First-principles data

Within BLYP, the (1 1 0) NbRhCuIn surface (F-43m, #216) (6.7 Å film) (remark: doubtful: it includes the strain energy of another functional's geometry) is found to have a surface energy of 1.1 J/m2.

Within DFT-PBEsol, V_Zn (q = 0) (site 1 of 3) in CdZn3S4 (R3m, #160) (32-atom cell, from the pure elements) (remark: doubtful) is found to have a formation energy of 3.9 eV.

the (1 1 0) Cu4As surface (I4/m, #87) (8.2 Å film) was studied in WC, where its theoretical band gap equals 0.0 eV.

Experimentally, Ir3Si (I4/mcm) has a = 5.22, c = 7.95 Å (U3Si type). Within DFT-r2SCAN, Ir3Si (I4/mcm, #140) is found to have a lattice constant a of 5.244 Å and a lattice constant c of 7.980 Å.